{"formula": "dissociation of adsorbed SiHCl3 into SiCl3* and H* on the Ni/Si-terminated (111) surface of NiSi at a Cp precoverage of 1.9 nm⁻²", "case": "simulation cell of 1.54 nm² in the surface plane", "xc": "harmonic transition-state theory on RPBE//rev-vdW-DF2", "remark": "the saddle is mainly another motion than the bond's breaking; may be too fast, as any rise to the separated fragments isn't counted; the reactant is unbound in this method, so this means little", "log₁₀ of the forward rate constant k_f (s⁻¹) at 200 °C": 7.0, "log₁₀ of the forward rate constant k_f (s⁻¹) at 300 °C": 7.8, "log₁₀ of the forward rate constant k_f (s⁻¹) at 400 °C": 8.4}
{"formula": "CH3C(O)2CHC(CH3)O* + O* → CH3C(O)2CHC(CH2)O* + OH* on Rh(100)", "xc": "harmonic transition-state theory on r2SCAN+rVV10//rev-vdW-DF2", "remark": "the same calculation in rev-vdW-DF2 missed its lab check on barriers; a lower path, on which other bonds change too, may exist", "200 °C forward rate constant per site at unit coverages, log10(k/s⁻¹)": 4.1, "300 °C forward rate constant per site at unit coverages, log10(k/s⁻¹)": 5.4, "400 °C forward rate constant per site at unit coverages, log10(k/s⁻¹)": 6.4, "base-10 logarithm of the per-site reverse rate constant in s⁻¹ at 300 °C and unit coverages": 1.2}